First-principles data

* monoclinic hafnium(IV) oxide, sulfur-nitrogen pair (S_O–N_O), charge 0, spin 1/2, on the O site with 4 Hf at a mean 2.20 Å and the O site with 3 Hf at a mean 2.08 Å, about C1 symmetry, nucleus: O with 3 Hf at 2.02 to 2.23 Å, 4.86 Å from the atom with the most spin: PBEsol on HSE06 geometries (remark: this charge is never the stable one) Fermi contact hyperfine coupling a_iso of ¹⁷O -5.08 MHz, anisotropic part b of the ¹⁷O hyperfine interaction (A∥ = a_iso + 2b) -5.52 MHz, ¹⁷O nuclear quadrupole coupling e²Qq/h 0.55 MHz, spin density integrated over the atom's Voronoi cell 0.036 electrons
* post-reaction complex of the ligand exchange In(C2H5)(CH3)2 + Zn(C2H5)2 → In(C2H5)2(CH3) + Zn(C2H5)(CH3) in the gas phase, spin multiplicity 1: ωB97X-D3(BJ) In–C separation for the bond that undergoes scission in the reaction 2.76 Å, In-C Mayer bond order (bond broken by the reaction) 0.11, Zn–C separation for the bond that undergoes scission in the reaction 2.93 Å, Zn-C Mayer bond order (bond broken by the reaction) 0.06, In–C distance (bond formed in the reaction) 2.19 Å, Mayer bond order of the In–C bond formed in the reaction 0.93